Compound, Space group, System, Method, Remark, Result
"hydroxylated α-cristobalite SiO2(101) (single silanols, 4.9 OH/nm²)", -, "band of the bend of OH bonded to Hf and Si (mixed with the Si-O stretch of OH bonded to Si; bend of OH bonded to Si; the higher in wavenumber of 2 such; 2 modes per cell) at the reacting site before the step Hf-O-H* + SiH(NMe2)3 → Hf-O-SiH(NMe2)2* + HNMe2 (earlier: HfCl4 binds at O-H and loses Cl as HCl, then H2O replaces the grafted group's Cl with OH, releasing HCl (three times)), lateral cell size 1.6 nm²", r2SCAN+rVV10, such values missed their lab check in r2SCAN+rVV10, intensity-weighted average harmonic wavenumber 1004 cm^-1
"bond-breaking step BH3* → BH2* + H* on bromine-precovered molybdenum (321), 7.2 Br nm⁻²", -, simulation cell of 1.11 nm² in the surface plane, harmonic transition-state theory on RPBE//rev-vdW-DF2, any barrier to entering the layer is left out, "log10 of the reactive sticking coefficient at 300 °C, neglecting site blocking by the layer 0.0"
CHOH adsorbed on (10-15)-oriented ruthenium after prior adsorption of 1.8 C₅H₅ groups per nm², -, simulation cell of 1.69 nm² in the surface plane, r2SCAN+rVV10//rev-vdW-DF2, the same calculation in rev-vdW-DF2 missed its lab check on clean surfaces; the clean surface's cell may differ in width, adsorption energy penalty vs. the clean surface (positive = weaker binding) -0.05 eV
amorphous HfO2 with 6.7 OH per nm², -, "F atom (bonded to Cl; one of 2 alike) of intact adsorbed ClF3, coverage 0.84 per nm²", PBEsol ΔSCF on r2SCAN+rVV10 geometries, "not checked against measurements; one small patch, and a learned potential made the glass; at best metastable, as a reacted form is lower; less sure, as electrons probably drifted into a level that the hole pulls down", "F 1s core-electron binding-energy shift relative to molecular ClF3 in the gas phase, F bound to Cl, mean over 2 atoms -4.92 eV"
InAs(111)B-2×2 free of foreign adsorbates, -, "reaction GaCl(g) → GaCl* (adsorption of a growth species), 1.92 nm² slab cell", RPBE//r2SCAN+rVV10, not checked against measurements; a bond of the slab itself opens, ΔE_ads (negative when energetically favorable) -0.18 eV
ditungsten carbide (W2C), "P-31m, No. 162", Fe_i diffusion, r2SCAN meta-GGA, -, "QB(Fe, TS) from Bader charge analysis 0.06 e; m_Fe at the TS 1.91 Bohr magnetons; V_rel (saddle point) 11.8 Å³; minimum Fe-C distance at the transition state 2.20 Å; minimum Fe-W distance at the transition state 2.27 Å"
amorphous In-Zn oxide (In:Zn = 1:1), -, hydroxyl's H at interstitial H (charge -1; with two electrons trapped on metals), LAK on r2SCAN geometries, "such values missed their lab check, which had only other elements; a learned potential made the glass; most sites may ionize in a larger cell; some sites aren't minima in HSE06; most sites include a lasting rearrangement of the glass; most sites are probably less stable than at charge +1", "average absolute value of C_Q(²H) across 30 sites 0.230 MHz; smallest ²H NMR quadrupolar coupling magnitude C_Q in a set of 30 sites 0.127 MHz; largest ²H NMR quadrupolar coupling magnitude C_Q in a set of 30 sites 0.291 MHz; site-to-site variation in the absolute ²H quadrupole coupling constant C_Q (1σ, 30 sites) 0.052 MHz; site-averaged ²H quadrupolar coupling magnitude abs(C_Q) over 4 sites with the host O bonded to 2 In 0.232 MHz; unsigned quadrupolar coupling C_Q of the ²H nucleus, average of the 8 sites where its oxygen atom has bonds to 2 In and 1 Zn 0.215 MHz"
Mg1 O2 Zn1, "Pmc21, No. 26", "indium on the zinc site, atomically ordered alloy", HSE06 hybrid DFT, -, "closest indium–oxygen distance, charge state +1 2.04 Å; displacement of In from the lattice site in charge state +1 0.05 Å"